DFT results

When Zr3TiNi4In2Sb2 in C2 is calculated with r2SCAN+rVV10 (remark: doubtful: it includes the strain energy of another functional's geometry), the enthalpy of formation is -0.7 eV per atom.
We ran DFT-r2SCAN on Sr substituting for Ca in Ca2YPt9 in C2/m (1 in 6) and found that its substitutional energy is 0.4 eV.